DFT results

O at the asymmetric 31° grain boundary (-5 -3 4)/(-3 2 1) in θ-CuAl2 (lowest arrangement found, 1.81 solute atoms per nm²) was studied in DFT-r2SCAN (remark: not checked against measurements), where its mean E_seg per solute atom (vs. most stable site in bulk CuAl₂, negative = bound) equals -0.26 eV.